First-principles data

crystal; space group; system; theory; remark; result
Ti/Cu(100), single adatom at a close-packed step; -; -; transition-state theory on PBEsol with r2SCAN+rVV10's prefactor; the same calculation in r2SCAN+rVV10 missed its lab check on barriers; "jump rate per path parallel to the step at its foot, 25 °C 1.4e+07 s⁻¹; jump rate per path parallel to the step at its foot, 100 °C 1.6e+08 s⁻¹; jump rate per path parallel to the step at its foot, 250 °C 2.6e+09 s⁻¹; jump rate per path parallel to the step at its foot, 400 °C 1.2e+10 s⁻¹"
4H-silicon carbide; -; vacancy-P pair (v_C–P_Si), 4H polytype, charge +2, spin 1/2, on the quasi-cubic site of C and the quasi-cubic site of Si, about C3v symmetry, nucleus: P with 3 C at 1.81 Å, part of the defect and with the most spin; HSE; the isotropic part lacks core polarization; "eigenvalue of A(³¹P) closest to zero 891 MHz; intermediate-magnitude principal value of the ³¹P hyperfine tensor 891 MHz; ³¹P HFC Azz (principal value of largest magnitude) 1336 MHz"
(001) facet of CuCl2; -; reaction Cu* + 2 Cl* + Hacac(g) → Cu vacancy + CuCl(acac)(g) + HCl(g) at a top Cu atom (originally bonded to 4 Cl), cell area 1.67 nm²; rev-vdW-DF2//r2SCAN+rVV10; "r2SCAN+rVV10 missed its lab check on which materials etch; a lower magnetic state may exist; its electronic state is in doubt"; ΔE_rxn per atom removed (overall reaction) 2.53 eV
Nb2PdS6; C2/m; r2SCAN structure, axes b < c < a; r²SCAN; "without dispersion, so weakly bound layers or chains may lie too far apart; it has a gap, or nearly one, in some functional, so may be no metal"; resistivity scaling figure of merit ρλ (constant-λ approximation, from orientation-averaged σ) 79.3 ×10⁻¹⁶ Ω m²
gas-phase dissociative electron attachment e⁻ + Si(tBu)Cl2 → SiCl2⁻ + tBu; -; -; B2GP-PLYP-D3(BJ)//ωB97X-D3(BJ); not checked against measurements; thermochemical reaction threshold ΔE(0 K) 0.57 eV
NH2 precursor or gas species adsorbed on hydroxylated anatase TiO2(001), terminal OH site density 4.7/nm²; -; intact molecule, surface coverage 0.78 nm^-2; HSE06-D3//r2SCAN+rVV10; "not checked against measurements; the real surface's reconstruction is left out"; binding energy to the surface (negative if bound) -0.62 eV
diamond cubic Si; Fd-3m; O on Si's site, neutral, O relaxed off the site, like an interstitial beside a vacancy, 1e20 defects/cm³; HSE06 (partly with r2SCAN force constants) + T-matrix and Boltzmann transport; "the same calculation in r2SCAN missed its lab check; from a small supercell, whose images affect the defect strongly"; "κL reduction at 300 K 70 %; 1/κ_defective − 1/κ_pristine at 300 K 13 m K/kW"
bare Ru(0001); -; band of the antisymmetric C-H stretch of CH3 bonded to Si (2 modes per cell) at the reacting site before the step Cl* + SiMe3* → SiMe3Cl (earlier: SiMe3Cl dissociates at its bond to Cl), 1.0 nm² cell; GGA-PBEsol; such values missed their lab check in r2SCAN+rVV10; intensity-weighted centroid of the harmonic frequencies 3034 cm^-1
amorphous mixed oxide of indium, gallium and zinc in the atomic proportions 1:3:2; -; "Ga atom (neighbours O at 1.80, 1.87 and 1.92 Å; nearest metal Ga at 2.95 Å; 1.87 Å from the defect) with the most spin in its sphere at an O vacancy (charge +1; the missing O was bonded to 1 In, 1 Ga and 1 Zn; nearest metals Zn at 1.7 Å, Ga at 1.9 Å, In at 2.6 Å, Ga at 3.0 Å and Ga at 3.0 Å)"; HSE06 on r2SCAN geometries; "a learned potential made the glass; this form is never the stable one in HSE06"; "s-orbital spin population in the atom's PAW sphere 0.092 electrons; on-site p spin magnetisation within the PAW radius 0.102 electrons; on-site d spin population (PAW sphere) 0.011 electrons"
zinc-blende GaAs; F-43m; La on Ga's site, neutral, La relaxed off the site; r²SCAN; rough, as an atom is too loosely held to be harmonic; "longitudinal force constant between La and each of the 3 nearest As atoms neighboring it or its starting site 7.5 eV/Å²; stretching constant k(La–As) for the 4th nearest As among atoms neighboring La or its starting site 2.2 eV/Å²"
hydroxylated (101) face of α-cristobalite (SiO2) bearing 4.9 Q³ silanols per nm²; -; "etch step (*NH)2(*O)SiF + H2O(g) → (*NH)2SiF(OH) + *OH (H2O breaking the Si-O back bond; NH in place of two of the site's O neighbours), in-plane cell area of 1.63 nm²"; HSE06-D3(BJ)//r2SCAN+rVV10 with a CCSD(T) cluster correction; not checked against measurements; "E_ads of the reactant (negative if bound) -0.65 eV; reaction energy from separated reactants to product 0.29 eV"
polar orthorhombic (Pca21) HfO2 with Gd on 6.25% of the cation sites and compensating vacancies on 1.56% of the O sites; -; (111) film at +3% biaxial strain, one quasi-random Hf30Gd2O63 cell; r²SCAN; not checked against measurements; "tr(ε^S)/3 (static, relative) 29.7; out-of-plane static relative permittivity of the film, strain-clamped 26.8; average ion-clamped dielectric constant ε∞ 4.62; static relative permittivity εr along the long axis a at constant strain 20.7; static relative permittivity εr along the b axis at constant strain 30.8; low-frequency dielectric constant along [001], the polar axis, at constant strain 37.6"
V3CAs; Cmcm, #63; r2SCAN-relaxed structure, a < c < b; GGA-PBEsol; -; ⟨vF⟩ 2.84 ×10⁵ m/s
wurtzite GaN doped with Ge (12.5% of cation sites), charge-compensated by cation vacancies (4.17% of cation sites); -; zero pressure, one Ga40Ge6N48 SQS; r2SCAN+rVV10; -; "mean net Bader charge of Ga 1.67 e; mean net Bader charge of Ge 2.07 e; mean net Bader charge of N -1.65 e"
NiSi; Pnma; randomly placed Ge atoms on Si sites, 6.2 per 100 lattice sites, or 12% of the Si sites; GGA-PBEsol; -; "mass per unit volume 6.39 g/cm^3; relative volume difference from the pristine crystal with the same number of sites (uncertain by 0.5 percentage points or more) 1.4 %"
GaN with dual cation substitution by Mg (8.33%) and Si (8.33%) in the layered-hexagonal (h-BN-type) phase, layers held planar; -; zero pressure, one Ga40Mg4Si4N48 SQS; HSE06 on r2SCAN+rVV10 geometries; not checked against measurements; relative energy (wurtzite phase = 0) 443.5 meV per formula unit
non-crystalline InGaZnO4 formed by cooling at 270 kelvin per picosecond; -; "Ga atom (bonded to 4 O; 3.72 Å from the defect) at an O vacancy (charge +2; the missing O was bonded to 2 In and 2 Zn; nearest metals In at 2.4 Å, Zn at 2.4 Å, In at 2.4 Å, Zn at 2.5 Å and Zn at 3.2 Å)"; r²SCAN; "such values missed their lab check; a learned potential made the glass"; "⁷¹Ga quadrupole coupling C_Q (eQV_zz/h) 18.4 MHz; ηQ 0.40"
corundum (alumina); -; vacancy-Ge pair (v_Al–Ge_Al), q = -2; r²SCAN; such values missed their lab check; "mean initial-state O 1s binding energy shift of 3 atoms at 1.7 Å from the defect centre, relative to the pristine crystal -0.86 eV; mean initial-state O 1s binding energy shift of 3 atoms at 2.6 Å from the defect centre, relative to the pristine crystal -0.88 eV; mean initial-state O 1s binding energy shift of 3 atoms at 2.7 Å from the defect centre, relative to the pristine crystal -0.94 eV; mean initial-state O 1s binding energy shift of 3 atoms at 4.6 Å from the defect centre, relative to the pristine crystal -0.25 eV; mean initial-state O 1s binding energy shift of 3 atoms at 4.7 Å from the defect centre, relative to the pristine crystal -1.87 eV"
clean Si(001)-2×1, with its top layer of Sb; -; reaction Sn (adatom) + Sb (top layer) → Sn (top layer) + Sb (adatom) (incorporation of an adatom), simulation cell of area 2.36 nm²; r2SCAN+rVV10; includes a rearrangement of the surface; mean length of the Sn atom's bonds to the host (in the top layer) 2.80 Å
CH3OH* → CH2OH* + H* on Rh(111) precovered with 3.0 CH2CHCH2/nm²; -; A = 1.01 nm²; optB88-vdW//rev-vdW-DF2; the same calculation in rev-vdW-DF2 missed its lab check on clean surfaces' barriers; "activation barrier relative to the adsorbed reactant 0.82 eV; reverse activation energy relative to the separately adsorbed products 0.77 eV"
niobium trialuminide (NbAl3); I4/mmm, #139; F hopping between interstitial positions, in the (001) plane, along the fastest axis; r2SCAN + harmonic transition-state theory; "not checked against measurements; a lower path may have been missed; the barrier differs much at the rougher settings that chose the path"; "log10 of the diffusion coefficient in m²/s at 100 °C -12.3; log10 of the diffusion coefficient in m²/s at 400 °C -9.8; log10 of the diffusion coefficient in m²/s at 800 °C -8.6; effective activation energy of diffusivity, −kB d(ln D)/d(1/T), at 400 °C 0.43 eV; log₁₀[D₀/(m² s⁻¹)] at 400 °C -6.6"
a stack of amorphous ZrO2 on amorphous SiO2; -; interface 1; TASK; "one small model of the interface; the same calculation in HSE06 missed its lab check"; "VBM of a-ZrO2 referenced to the VBM of a-SiO2 0.78 eV; conduction band edge offset between amorphous ZrO2 and amorphous SiO2 (positive when the ZrO2 edge is lower) 3.04 eV"
CH2CHCHC* → CHCHCHC* + H* step on ruthenium/silicon-terminated CsCl-type RuSi(110); -; -; harmonic transition-state theory on r2SCAN+rVV10//rev-vdW-DF2; the same calculation in rev-vdW-DF2 missed its lab check on barriers; "log10(kf/s⁻¹) at 200 °C 5.2; log10(kf/s⁻¹) at 300 °C 6.7; log10(kf/s⁻¹) at 400 °C 7.7; log10(k_rev/s⁻¹) at 300 °C, per site at unit coverages 8.5"
gas-phase reaction BMe2(SiCl3) → BMe2 + SiCl3; -; -; a collision-limit estimate on ωB97M-V//PBE0-D3(BJ); not checked against measurements; "log10 k∞ (s⁻¹), upper bound, 200 °C -23.1; log10 k∞ (s⁻¹), upper bound, 300 °C -15.8; log10 k∞ (s⁻¹), upper bound, 400 °C -10.7"
monoclinic gallium oxide; -; C interstitial defect, spin magnetic moments of 0 and 1 μB in charge states 0 and -1, respectively, metastable in charge state 0; r²SCAN; "a lower electronic state was found; such energies were too low in their lab check"; optical ionization energy (vertical) for electron detrapping from charge -1 1.86 eV
elementary step HCl* → Cl* + H* over the silicon-terminated (112) facet of tetragonal MoSi2 with fluorine preadsorbed at 9.7 atoms nm⁻²; -; A = 1.24 nm²; r2SCAN+rVV10//rev-vdW-DF2; "the same calculation in rev-vdW-DF2 missed its lab check on clean surfaces' barriers; the surface itself rearranges; may include a further rebuilding of the surface"; "activation barrier relative to the adsorbed reactant 0.60 eV; transition-state destabilisation relative to the clean surface, both energies referenced to the gas (positive = less stable) 0.31 eV"
Ni(cyclo[C(CHCH3)CHCHCHCH]) adsorbed on Al/Ni-terminated NiAl(110) precovered with 2.1 I per nm²; -; A = 0.94 nm²; rev-vdW-DF2; -; "d_min(Ni_ads-Ni_surf) 2.36 angstrom; shortest interfacial Ni–Al bond, adsorbate Ni to surface Al 2.45 angstrom; shortest interfacial C–Al bond, adsorbate C to surface Al 2.12 angstrom; longest carbon-carbon bond length in the adsorbate 1.53 angstrom; largest Ni-C bond length inside the adsorbate 2.20 angstrom"
single Nb atom on freestanding pristine monolayer 1T-PtSe2; -; -; RPBE on r2SCAN+rVV10 geometries; the same calculation in r2SCAN+rVV10 missed its lab check; E_sheet + E_free atom − E_sheet+atom at the most stable site 5.50 eV
single interstitial Rh atom in a-Si3N4; -; defect charge 0, ensemble average over cells; r²SCAN; a learned potential made the glass; "Q_Bader(Rh) at the saddle point of the migration path -0.26 e; total spin magnetic moment at the top of the migration barrier 1 μB; distance from Rh to its nearest atom at the transition state of migration 2.06 angstrom; distortion energy of the amorphous matrix at the saddle point for migration 2.38 eV"
pair of neutral N and I atoms in vacuum; -; head-on impact, CM-frame energies, lowest electronic state obtained; scalar-relativistic Hartree-Fock; not checked against measurements; "r_min at 1000 eV 0.4596 angstrom; r_min at 3000 eV 0.2927 angstrom"
cubic zinc-blende GaN with 8.33% of the cations substituted by Sr and 8.33% by Ti; -; zero pressure, one Ga40Sr4Ti4N48 SQS; HSE06 on r2SCAN+rVV10 geometries; this method missed its lab check; theoretical band gap Eg (counting any defect levels) 2.53 eV
H adatom overlayer on Co/Si-terminated CoSi2(110); -; A = 1.21 nm²; RPBE//rev-vdW-DF2; not checked against measurements; "average formation energy per adsorbate with respect to H2 gas, 0.8 adsorbates/nm² -0.14 eV; average formation energy per adsorbate with respect to H2 gas, 4.9 adsorbates/nm² -0.21 eV; average formation energy per adsorbate with respect to H2 gas, 7.4 adsorbates/nm² -0.20 eV; average formation energy per adsorbate with respect to H2 gas, 9.9 adsorbates/nm² -0.21 eV; average formation energy per adsorbate with respect to H2 gas, 12.4 adsorbates/nm² -0.18 eV; average formation energy per adsorbate with respect to H2 gas, 14.8 adsorbates/nm² -0.15 eV"